formula, symmetry, system, method, mean distance from Hf to its 12 nearest neighbours [Å]
Hf3Ti3Al2, "Pmm2, No. 25", 1:1 superlattice, DFT (r2SCAN), 2.983